First-principles data

Mn<sub>3</sub>Al (I4/mmm, no. 139), -2% (001) biaxial strain | DFT-PBEsol | computed band gap 0.00 eV
ordered Ga<sub>0.5</sub>Al<sub>0.5</sub>As<sub>0.5</sub>Sb<sub>0.5</sub> (P3m1, no. 156) | PBE+D3 | computed band gap 0.28 eV